Compound	Space group	Case	Method	Result	expt.
GeMgSb$_2$Zn	#187	-	DFT-LDA	computed energy band gap 0.00 eV	-
As$_2$GaIn$_2$N	#44	ε$_{biax}$ = +2.4% in the (010) plane	GGA-PBE	a 4.015 Å; b lattice parameter 12.07 Å; lattice parameter c 5.744 Å; ρ 5.528 g/cm^3; mean distance to the closest neighbouring atom 2.311 Å; shortest In nearest-neighbour distance 2.207 Å	-
Co$_5$Cu	#189	-	RPBE	D(E) averaged from about 0.2 eV below to about 0.2 eV above E$_F$ 0.726 states/eV per atom; spin polarization near E$_F$ -60.84 %; maximum local spin moment 1.628 μ_B	-
AsMn	#194	-	r2SCAN meta-GGA	D(E) averaged from about 0.2 eV below to about 0.2 eV above E$_F$ 0.385 states/eV per atom; mean carrier speed at the Fermi energy 5.590 10⁵ m/s; spin polarization near E$_F$ 5.71 %; maximum local spin moment 3.756 μ_B	ordered moment 2.7 μB (powder, for Mn, 293 K, form factor extrapolated to H = 0, neutron diffraction)